Crystal  Symmetry  Functional  Result
CsGd(NH2)4  Cc, monoclinic  r²SCAN shifted to the HSE06 gap  principal refractive index at 589 nm (42° from a) 1.68; index of refraction at 589 nm for light polarized 19° from the c-axis 1.71; index of refraction for b-polarized light (589 nm) 1.72
Pb4Te3I2  C2/m  r²SCAN+rVV10 shifted to the HSE06 gap  index of refraction at 589 nm for light polarized 46° from the c-axis 4.27; principal refractive index at 589 nm (18° from a) 5.38; index of refraction for b-polarized light (589 nm) 5.77
Ag2HgAuCl6  P1, triclinic  r²SCAN+rVV10 shifted to the HSE06 gap  589 nm index of refraction with vibration direction nearly normal to (001) 2.04; refractive index for 589 nm light polarised at an angle of 6° to the b-axis 2.26; principal refractive index at 589 nm (27° from a) 2.38
Rb3Mn2Cl4F3  Imm2  r²SCAN+U shifted to the HSE06 gap  na(589 nm) 1.60; index of refraction for b-polarized light (589 nm) 1.63; index of refraction along c at a wavelength of 589 nm 1.66